DFT results

Crystal  Symmetry  Functional  Principal component of the electric field gradient at the zirconium site [×10²¹ V/m²]  EFG asymmetry (Zr)  Magnitude of the Zr quadrupole coupling constant [MHz]  Maximum zirconium nuclear quadrupole resonance (NQR) frequency [MHz]
Y3ZrCo8  R3m, rhombohedral  r2SCAN meta-GGA  0.22  0.00  0.928  0.278